Compound & Symmetry & System & Functional & Remark & Isotropic ¹⁷⁷Hf hyperfine coupling a [MHz] & Axial ¹⁷⁷Hf hyperfine coupling b (A∥ = a + 2b) [MHz] \\
\hline
monoclinic HfO2 & P21/c, No. 14 & Hf-site Mg, charge -1, spin 1/2, about C1 symmetry, nucleus: Hf with 7 O at 2.04 to 2.23 Å, 2.23 Å from the atom with the most spin & r²SCAN on HSE06 geometries & this charge is never the stable one; the isotropic part lacks core polarization & -16.0 & -0.67 \\